DFT results

* InAl4Sb4P (Cm): r²SCAN+SOC volume 28.4 Å³/atom
* Ca2Pd2Si (Immm): HSE06 hybrid DFT calculated band gap 0.00 eV
* Sc4Sb3S (Cmmm), on the lattice of Sc4As3S: DFT (PBEsol) lowest optical phonon at the zone centre (negative if imaginary) 73.80 cm⁻¹
* Mg4IrCu (I422): DFT (PBEsol) volume 17.9 Å³/atom
* CsAuCdSe2 (Cmme), +1.5% biaxial strain in the (001) plane, other dimensions held: r2SCAN meta-GGA energy relative to the unstrained cell 1.732 meV/atom, mean in-plane stress, positive in tension 0.562 GPa
* K2CaPbBr6 (R3): DFT (PBEsol) calculated band gap 3.79 eV
* SrMg6In2 (P4/mmm): HSE06 hybrid DFT density of states within about 0.2 eV of the Fermi level 0.345 states/eV per atom
* Mg2Sc6N (Fm-3m): HISS (remark: without LO-TO splitting) highest zone-center phonon 388 cm-1
* InGaAl2N4 (C2/m), at 2.5 GPa: r2SCAN meta-GGA lattice constant a 9.983 Å, lattice constant b 2.989 Å, lattice constant c 5.213 Å, density 6.384 g/cm³, mean distance to the nearest neighbour 2.049 Å, shortest distance from Ga to its first shell of neighbours 2.142 Å
* Li3Tl (Fm-3m), +0.5% biaxial strain in the (111) plane: DFT (PBEsol) (remark: without LO-TO splitting) highest zone-center phonon 350 cm-1
* Na2AlH5 (P4/mmm): SevenNet-0 (machine-learned potential) volume 12.0 Å³/atom
* SrCd2TeO6 (R-3): DFT (PBEsol) shear modulus (Hill average) 56.74 GPa, Young's modulus (Hill average) 146.4 GPa, elastic constant C11 212.5 GPa, elastic constant C12 92.38 GPa, elastic constant C13 68.13 GPa
* SrAgZn2Ga (Imm2), on the lattice of SrMgZn2Ga: HISS calculated band gap 0.00 eV
* InGaAlAs3 (Pmm2): PET-OMat-S (machine-learned potential) volume 25.5 Å³/atom
* Ta3Nb2Rh (P4/mmm): SevenNet-l3i5 (machine-learned potential) formation energy -0.23 eV/atom
* GaAl2N2Sb (I-4m2): DFT-LDA density of states within about 0.2 eV of the Fermi level 0.456 states/eV per atom